* the gas-phase dissociative electron attachment e⁻ + TeOCl → TeCl⁻ + O: r²SCAN-D4//ωB97X-D3(BJ) (remark: not checked against measurements) thermodynamic threshold energy at 0 K 1.62 eV
* wurtzite AlN with Mg on 16.7% of the cation sites and Zr on 16.7% of the cation sites, (0001) film at +3% biaxial strain, one quasi-random Al32Mg8Zr8N48 cell, single domain: r²SCAN+rVV10 (remark: not checked against measurements) stiffness tensor element c11 277 GPa, stiffness tensor element c12 118 GPa, stiffness tensor element c13 120 GPa, stiffness tensor element c33 160 GPa, stiffness tensor element c44 116 GPa
* orthorhombic iridium monosilicide (IrSi) (space group Pnma, no. 62), V_Ir-V_Si divacancy: RPBE (remark: the same calculation in r2SCAN missed its lab check on diffusion in compounds; the perfect crystal would probably distort at 0 K; a lower path may exist; the crystal distorts easily, so it may depend on the cell) migration barrier along the a axis 1.74 eV, migration barrier along the a axis relative to the lowest metastable state on the path 1.31 eV, migration barrier along b 1.33 eV, migration energy along b, referenced to the lowest-energy metastable state on the migration path 1.04 eV, Em along c 1.74 eV, c-direction migration barrier Em (reference: lowest metastable intermediate on the path) 1.31 eV
* CHNH2 adsorbate on the Al/Sc-terminated Al3Sc(111) facet: rev-vdW-DF2 minimum adsorbate–surface C–Al distance 2.10 Å, minimum adsorbate–surface C–Sc distance 2.29 Å, minimum adsorbate–surface N–Sc distance 2.23 Å, C–H bond length in the adsorbate 1.10 Å, C–N bond length in the adsorbate 1.47 Å, N–H bond length in the adsorbate 1.02 Å
* the gas-phase dissociation SiBr(OMe) → SiBr + OCH3: r²SCAN-D4//ωB97X-D3(BJ) (remark: not checked against measurements) bond dissociation energy at 0 K 4.50 eV
* gas-phase reaction Sc(acac)3 → Sc(acac)2 + acac, acac: acetylacetonate: r²SCAN-D4//PBE0-D3(BJ) (remark: not checked against measurements) enthalpy of reaction at 298 K 422.5 kJ/mol
* bond-switching model of amorphous SiO2 at normal density, reaction Si-O + NH3 → Si-NH2 + H-O of one molecule with one Si-O bond, final state, one representative site with initial d(Si–O) = 1.61 Å and ∠Si–O–Si = 132°, attacked Si neighbors 4 O, leaving O neighbors 2 Si: r²SCAN+rVV10 (remark: the glass is a bond-switching model; the attacked bond doesn't fully break) Si–O distance for the scissile bond (attacked to departing atom) 2.09 Å, Si–N distance (attacked atom to the molecule's N) 1.69 Å, separation of the migrating hydrogen from the molecule-derived nitrogen 3.36 Å, leaving O–transferred H separation 0.97 Å
* an O vacancy with added N near the interface of amorphous Al2O3 on amorphous InGaZnO4, 5.1 Å into the amorphous Al2O3 from interface 2: HISS (remark: one site in one model; includes a wider rearrangement of the stack; an unsure charge correction; the same calculation in HSE06 missed its lab check) E(+4/+2) − EV, with EV of amorphous InGaZnO4 2.31 eV